Mn2MgC (space group R3m)
functional: WC
total magnetic moment per atom: 1.0 Bohr magnetons per atom

ScCoC (space group P42/mmc), spins ferromagnetic
functional: LDA
remark: doubtful
total magnetic moment per atom: 0.0 Bohr magnetons per atom

C20H12N4NiS8 (space group P-1), under 3 GPa pressure
functional: rVV10
total magnetic moment per atom: 0.0 Bohr magnetons per atom

Os2PuGe2 (space group I4/mmm)
functional: optB86b-vdW
total magnetic moment per atom: 1.0 Bohr magnetons per atom

Cr2Sc2Ba3As2O5 (space group I4/mmm), ε_biax = -2% in the (100) plane
functional: r²SCAN
total magnetic moment per atom: 0.0 Bohr magnetons per atom

AlMn (space group P4/mmm), +1.5% [110] uniaxial strain
functional: OFR2
remark: doubtful: the cell isn't fully relaxed
total magnetic moment per atom: 1.2 Bohr magnetons per atom

NpSO5, atomically thin sheet, biaxial in-plane strain ε = +1.2%
functional: r²SCAN
total magnetic moment per atom: 0.1 Bohr magnetons per atom

L12 Fe3Ga (space group Pm-3m), -1% uniaxial strain along [110]
functional: OFR2
total magnetic moment per atom: 1.7 Bohr magnetons per atom

Ni3FeCa2P4 (space group P-4m2)
functional: PBEsol
remark: not the ground state
total magnetic moment per atom: 0.1 Bohr magnetons per atom

Al6NiCo3 (space group Amm2), lattice parameters set to Ru3NiAl6 values
functional: HSE06
total magnetic moment per atom: 0.3 Bohr magnetons per atom

CoCdO2 (space group P4/nmm)
functional: SOGGA
remark: not the ground state
total magnetic moment per atom: 0.8 Bohr magnetons per atom

CuCoRu2Al4 (space group Amm2), lattice parameters set to Ti4Ru2CoCu values
functional: PBEsol
total magnetic moment per atom: 0.0 Bohr magnetons per atom

Cu2Mn2N (space group P4/mmm)
functional: LDA
total magnetic moment per atom: 1.1 Bohr magnetons per atom

Ba2CuFeO3S (space group P4/nmm), -3.6% biaxial strain in the (100) plane
functional: HSE06
total magnetic moment per atom: 0.6 Bohr magnetons per atom

Co5Ir2 (space group R-3m), ε_biax = +1.5% in the (0001) plane
functional: EV93
total magnetic moment per atom: 1.4 Bohr magnetons per atom

ordered MnGa0.2Al0.8 (space group P4/mmm)
functional: r²SCAN
total magnetic moment per atom: 1.6 Bohr magnetons per atom